Crystal; Theory; Relative energy E_rel vs. the NiAs-type polymorph [meV atom⁻¹]
wurtzite CrSe; PET-OMat-S (machine-learned potential); 112.3
WZ GaAs; PET-MAD-S 1.6 (machine-learned potential); -438.5